Computed values

## bilayer of WSSe (Se-W-S from the bottom) on MoSe2 in AbA AcA stacking, sites lettered from the bottom, anions in capitals, strained to a common lattice
DFT (LDA) results
remark: not checked against measurements
total energy relative to the AbA BaB configuration: 73.22 meV per unit cell
vertical distance between the nearest atomic planes of adjacent layers: 3.767 Å
out-of-plane potential difference (top minus bottom, in vacuum): -670.1 mV

## two-layer vdW heterostructure stacked AbA CbC with WSe₂ beneath WSSe (S-W-Se from the bottom), sites lettered from the bottom, anions in capitals, strained to a common lattice
HSE06-D3(BJ) on r2SCAN+rVV10 geometries results
remark: not checked against measurements; sensitive to the layer spacing, which this method didn't relax
total energy relative to the AbA BaB configuration: 24.18 meV per unit cell

## bilayer of MoSSe (Se-Mo-S from the bottom) on MoSe2 with its upper layer shifted 7/12 of the cell's long diagonal from AbA AcA stacking, sites lettered from the bottom, anions in capitals, strained to a common lattice, AbA BaB is at 1/3
r2SCAN+rVV10 results
remark: not checked against measurements
total energy relative to the AbA BaB configuration: 25.07 meV per unit cell
vertical distance between the nearest atomic planes of adjacent layers: 3.411 Å
out-of-plane potential difference (top minus bottom, in vacuum): -724.6 mV

## bilayer of H-MoSTe (Te-Mo-S from the bottom) on MoSe2 midway between AbA BaB and AbA CbC stacking, sites lettered from the bottom, anions in capitals, strained to a common lattice
r2SCAN+rVV10 results
remark: not checked against measurements
total energy relative to the AbA BaB configuration: 28.10 meV per unit cell
vertical distance between the nearest atomic planes of adjacent layers: 3.602 Å
out-of-plane potential difference (top minus bottom, in vacuum): -1398.5 mV

## antiparallel bilayer of WS2 on MoS2 midway between AbA BaB and AbA CbC stacking, sites lettered from the bottom, anions in capitals, strained to a common lattice
r2SCAN+rVV10 results
remark: not checked against measurements
total energy relative to the AbA BaB configuration: 19.93 meV per unit cell
vertical distance between the nearest atomic planes of adjacent layers: 3.252 Å
out-of-plane potential difference (top minus bottom, in vacuum): 27.1 mV

## bilayer of MoSSe (Se-Mo-S from the bottom) on MoSSe (S-Mo-Se from the bottom) in AbA AcA stacking, sites lettered from the bottom, anions in capitals
HSE06-D3(BJ) on r2SCAN+rVV10 geometries results
remark: not checked against measurements; sensitive to the layer spacing, which this method didn't relax
total energy relative to the AbA BaB configuration: 126.11 meV per unit cell

## bilayer of H-MoSTe (S-Mo-Te from the bottom) on WSe2 midway between AbA BaB and AbA CbC stacking, sites lettered from the bottom, anions in capitals, strained to a common lattice
HSE06-D3(BJ) on r2SCAN+rVV10 geometries results
remark: not checked against measurements; sensitive to the layer spacing, which this method didn't relax
total energy relative to the AbA BaB configuration: 28.34 meV per unit cell

## a bilayer of H-WSTe (S-W-Te from the bottom) on WSe2 in AbA CbC stacking, sites lettered from the bottom, anions in capitals, strained to a common lattice
rev-vdW-DF2 results
remark: not checked against measurements; sensitive to the choice of valence shells
total energy relative to the AbA BaB configuration: 12.87 meV per unit cell
vertical distance between the nearest atomic planes of adjacent layers: 3.105 Å